Simulation summary

Crystal	Symmetry	Case	Method	Result
silver antimonide Ag<sub>3</sub>Sb	Pmmn, #59	(100)-oriented surface, 9.8 Å film	r2SCAN+D4	density of states within about 0.2 eV of the Fermi energy 0.152 states/eV per atom
ZnSnPAs	R3m	(11-20) surface, 6.2 Å film	PBE	computed E<sub>g</sub> 0.0 eV